Computed values

Crystal & Space group & Functional & Result \\
\hline
MnPdAs & Pnma & r²SCAN & largest local moment 4.08 Bohr magnetons; saturation magnetisation μ_0M_s 0.97 T; absolute value of the spin polarization at EF 89 %; energy change from FM to the most stable non-FM ordering 36 meV per magnetic atom \\
FeSc3O6 & Ia-3 & HSE & largest local moment 4.09 Bohr magnetons; saturation magnetisation μ_0M_s 0.00 T; energy change from FM to the most stable non-FM ordering -3 meV per magnetic atom \\